With GGA-PBEsol, we obtain for ordered Hf$_{0.5}$Zr$_{0.5}$N in P4/mmm ((001) biaxial strain, ε$_{∥}$ = -3%, ε$_{⊥}$ = 0) a N(E) within ~0.2 eV of E$_{F}$ of 0.287 states/eV per atom, an average Fermi velocity of 10.53 10⁵ m/s, a total energy per atom referenced to zero strain of 52.80 meV atom⁻¹ and an avg. in-plane stress (+ = tension) of -26.19 GPa.
Calculations on IMoPZr in Pmm2 with PBE+D3(BJ) yield a N(E) within ~0.2 eV of E$_{F}$ of 0.536 states/eV per atom and an average Fermi velocity of 3.015 10⁵ m/s.
Calculations on CInScTa in P6$_{3}$mc ((0001) biaxial strain, ε$_{∥}$ = +1.6%, ε$_{⊥}$ = 0) with GGA-PBE yield a N(E) within ~0.2 eV of E$_{F}$ of 0.275 states/eV per atom.
Calculations on CoCrFeZn in F$\bar{4}$3m with DFT-LDA (remark: doubtful) yield a N(E) within ~0.2 eV of E$_{F}$ of 1.179 states/eV per atom, an average Fermi velocity of 1.727 10⁵ m/s and a spin polarization P close to the Fermi level of -57.67 %.
Calculations on MoP in P6$_{3}$/mmc with DFT-LDA yield a N(E) within ~0.2 eV of E$_{F}$ of 0.433 states/eV per atom and an average Fermi velocity of 5.962 10⁵ m/s.
With GGA-PBEsol, we obtain for ordered Ta$_{0.5}$Nb$_{0.5}$Cr$_{2}$ in F$\bar{4}$3m (-2% (001) biaxial strain) a N(E) within ~0.2 eV of E$_{F}$ of 1.017 states/eV per atom, a total energy per atom referenced to zero strain of 11.04 meV atom⁻¹ and an avg. in-plane stress (+ = tension) of -6.705 GPa.
With rev-vdW-DF2, we obtain for MoSe$_{2}$TaTe$_{2}$ in P$\bar{6}$m2 a N(E) within ~0.2 eV of E$_{F}$ of 0.795 states/eV per atom.
With GGA-PBEsol, we obtain for L21 Ag$_{2}$InSc a N(E) within ~0.2 eV of E$_{F}$ of 0.384 states/eV per atom, an average Fermi velocity of 6.240 10⁵ m/s, an isotropically averaged Drude plasma energy of 4.670 eV and a bulk resistivity × MFP, directional mean of 14.56 10⁻¹⁶ Ω m².